DFT results

[SevenNet-l3i5 (machine-learned potential)] Zn4S3O (P-43m), neutral O vacancy, 32-atom cell, from the pure elements: defect formation enthalpy ΔHf = 4.41 eV
[GGA-PBE] orthorhombic Al₃N₂As (Imm2), neutral point defect As_N, 30 atoms per supercell, pure elements as reference: defect formation enthalpy ΔHf = 3.01 eV
[DFT-LDA] orthorhombic Si₂CGe (Pmm2), neutral point defect V_Si (next to 2 C), 32 atoms per supercell, pure elements as reference (remark: doubtful: it includes the strain energy of another functional's geometry): defect formation enthalpy ΔHf = 1.68 eV
[GGA-PBE] tetragonal AlN (aluminum nitride) (I4/mmm), neutral point defect V_Al, biaxially strained by -2% in the (001) plane, supercell of 32 atoms, nitrogen-rich: defect formation enthalpy ΔHf = 5.07 eV
[DFT-LDA] trigonal WMoSeTe₃ (P3m1), neutral point defect Oᵢ, 24 atoms per supercell, pure elements as reference (remark: doubtful: it includes the strain energy of another functional's geometry): defect formation enthalpy ΔHf = 0.18 eV
[PET-OMat-S (machine-learned potential)] CuFeSe2 (P-42m), neutral Fe-on-Cu antisite (10-fold site), 32-atom cell, from the pure elements: defect formation enthalpy ΔHf = -0.44 eV
[r²SCAN] InGa3S4 (P3m1), neutral Ga vacancy (site 2 of 3), 32-atom cell, from the pure elements (remark: doubtful: it includes the strain energy of another functional's geometry): defect formation enthalpy ΔHf = 3.56 eV
[WC] triclinic Si₂GeN₄ (P1), neutral point defect V_N (site 9 of 16), 28 atoms per supercell, pure elements as reference (remark: doubtful: it includes the strain energy of another functional's geometry): defect formation enthalpy ΔHf = 4.21 eV